Computed values

We ran HSE06 on GaAl4NAs4 in Imm2 (under 6 GPa) and found that its calculated E_g^dir is 0.684 eV.